HSE06 ΔSCF on r²SCAN+rVV10 geometries gives a surface As atom (bonded to 3 Ga, and to Ta of the adsorbate; 0.2 Å below the adsorbate-free surface's top heavy atom) beside intact adsorbed TaCl5 on pristine GaAs (110) facet (surface coverage 0.74 nm⁻²) (remark: its lab check passed, but had no case like this; its calibration, in a metal, may not carry over) an As 3d5/2 binding energy (referenced to the vacuum level of the adsorbate-free surface, calibrated to one measured line) of 45.95 eV.